Calculations on La3Au4Zn4 (space group Immm) with r²SCAN yield a volume per atom of 21.7 Å3/atom.
With r2SCAN+rVV10, we obtain for CsMgPuTe3 (space group Cmcm) a CBM effective mass of 4.90 m_e.
With r²SCAN, we obtain for Ni3Pt5 (space group P4/mmm, No. 123) a modulus of rigidity of 98.5 GPa, an elastic modulus (E) of 260 GPa, a Poisson's ratio of 0.32, a theoretical density of 17.5 g/cm³, a bulk modulus of 242 GPa and a universal anisotropy index A^U of 0.44.
Calculations on YCuP2 (space group P4/nmm, No. 129) with r²SCAN yield a resistivity–mean free path product along the worst axis of 293 ×10⁻¹⁶ Ω m².
With r²SCAN, we obtain for Ba2Ir3SbO12 (space group C2, No. 5) a volume per atom of 14.2 Å3/atom.
With r²SCAN, we obtain for Rh2Cu2Zn3 (space group R-3m, No. 166) an interband contribution to ε2 at 3 eV of 9.8 and an interband contribution to ε2 at 5 eV of 7.2.
With HSE, we obtain for CaCrPa2O8 (space group Cmmm, No. 65) a calculated band gap of 2.24 eV.
Calculations on KNaSrBr4 (space group Imma) with r2SCAN+rVV10 yield an electric field gradient Vzz at K of 1.51 ×10²¹ V/m², a η of the EFG at K of 0.17, a magnitude of the K quadrupole coupling constant of 2.20 MHz, a highest nuclear quadrupole resonance frequency of potassium of 1.10 MHz, an electric field gradient Vzz at Na of 0.62 ×10²¹ V/m² and a η of the EFG at Na of 0.79.
With r2SCAN+rVV10, we obtain for Sr2Pd (space group C2/m, No. 12) a resistivity–mean free path product along the worst axis of 41.1 ×10⁻¹⁶ Ω m².
Calculations on Ni3B (space group Pnma, No. 62) with r²SCAN yield a ratio of absorption cross-section to particle volume for a small sphere suspended in water at wavelengths of 400 to 700 nm of 19 μm²/μm³ and a ratio of absorption cross-section to particle volume for a small sphere suspended in water at wavelengths of 700 to 1350 nm of 4.3 μm²/μm³.
Calculations on Am6TeO12 (space group R-3, No. 148) with HSE yield a calculated band gap of 1.96 eV.
With r2SCAN+rVV10, we obtain for Ba4PtAu (space group C2/c, No. 15) a number of 5p electrons per barium atom in filled states of 6.0, a centre of gravity of the occupied Ba 5p states with respect to the Fermi energy of -14.32 eV, a number of 5d electrons per platinum atom in filled states of 9.5, a centre of gravity of the occupied Pt 5d states with respect to the Fermi energy of -3.03 eV, a number of 5d electrons per gold atom in filled states of 9.8 and a centre of gravity of the occupied Au 5d states with respect to the Fermi energy of -4.87 eV.
With r²SCAN, we obtain for TiCu2Zn3 (space group P4/mmm, No. 123) an average atomic basin volume of titanium from Bader analysis of 12.1 Å3, an average atomic basin volume of copper from Bader analysis of 12.8 Å3 and an average atomic basin volume of zinc from Bader analysis of 14.3 Å3.
Calculations on Ca2MgAg2 (space group P4/mbm, No. 127) with r²SCAN yield an ε1 at 633 nm of -13 and a dielectric loss factor ε″ at 633 nm wavelength of 5.7.
With r²SCAN, we obtain for Cd2SiF8 (space group C2/m, No. 12) a CBM effective mass of 0.53 m_e.
With r²SCAN, we obtain for Y3ScAl8 (space group R3m, No. 160) a resistivity–mean free path product along the worst axis of 18.4 ×10⁻¹⁶ Ω m².